formula; symmetry; theory; shortest Sn nearest-neighbour distance [Å]; largest Sn–ligand distance in the first coordination shell [Å]
monoclinic Ag₃Cu₃Sn₂; Pm, #6; GGA-PBEsol; 2.735; 3.001